r2SCAN run on (100) orthorhombic NbYN2 surface [Pnma], 5.6 Å film finished: EA = 3.64 eV
PBEsol run on CdCaCs2I6, (10-10)-cut slab, about 7 Å thick finished: EA = 2.81 eV
HISS+SOC run on K2HOBr [P21/m], (100) surface, 19.0 Å film finished: EA = 0.70 eV
vdW-DF-cx run on (001) cubic IrSbTe surface [P213], 9.6 Å film finished: EA = 4.76 eV
r2SCAN+D4 run on (001) orthorhombic MgCa2O3 surface [Immm], 19.5 Å film finished: EA = 0.96 eV
LDA run on (11-20) trigonal Al3GaAs3Sb surface [P3m1], 6.1 Å film finished: EA = 4.59 eV
PBEsol+D3 run on Al2BAs3, (010)-cut slab, about 11 Å thick (on the ordered crystal's own axes), with P for the outermost As finished: EA = 4.12 eV
r2SCAN run on (001) monoclinic MnSe2O5 surface [C2/c], 10.2 Å film finished: EA = 3.03 eV
PBEsol run on (11-20) delafossite AlCuO2 surface [R-3m], 8.5 Å film finished: EA = 3.08 eV
AM05 run on (110) orthorhombic RbCsTe3 surface [Cmc21], 13.7 Å film finished: EA = 2.84 eV
r2SCAN run on AgCd2GaSe4 [Cm], (010) surface, 6.3 Å film finished: EA = 3.96 eV
vdW-DF2 run on HfZr2SiC4 [P3m1], (11-20) surface, 6.9 Å film finished: EA = 3.29 eV
HISS run on (010) monoclinic ReCoSr2O6 surface [P21/c], 5.5 Å film (remark: not the ground state; doubtful) finished: EA = 2.85 eV
r2SCAN+rVV10 run on monoclinic MoWS3Se [C2/m], 2D slab, 1 layer (remark: doubtful) finished: EA = 3.93 eV
HSE06 run on (010) monoclinic Zn3CdSe2Te2 surface [Cm], 4.2 Å film finished: EA = 2.94 eV
HSEsol run on ZrO2 [Pca21], (110) surface, 7.3 Å film finished: EA = 1.61 eV; vs measured: ZrO2 (phase not stated): electron affinity 2.4 eV
LDA run on (11-20) rhombohedral Al2Ga2NP3 surface [R3m], 3.7 Å film finished: EA = 3.69 eV
HSE06+D3 run on monoclinic Ga3In3SeTe5 [Cm], 2D slab, 2 layers (remark: doubtful) finished: EA = 3.51 eV
mTASK run on BeZnTe2 [Pmc21], (010) surface, 14.3 Å film finished: EA = 2.27 eV
HSE06 run on (100) orthorhombic SnPtS surface [Pca21], 9.2 Å film finished: EA = 4.36 eV
HSE06 run on (100) monoclinic Y4LaAs5 surface [C2/m], 11.9 Å film (remark: doubtful: this k-mesh is coarse for a metal) finished: EA = 3.81 eV
HISS run on NaLiZnSe2 [C2/m], (010) surface, 8.1 Å film finished: EA = 2.64 eV
r2SCAN run on (010) monoclinic HfLa2CaO6 surface [P21/c], 11.9 Å film finished: EA = 1.76 eV
HSEsol run on (100) monoclinic Al2GaN3 surface [C2/m], 6.2 Å film finished: EA = 2.56 eV